alpha-GaN, complex formed by a boron dopant on a gallium site and a manganese dopant on a gallium site (B_Ga–Mn_Ga), Cs-symmetric defect, net charge +2 by PBEsol at r2SCAN's lattice -> average B–N bond length over 3 bonds to the defect B 1.534 Å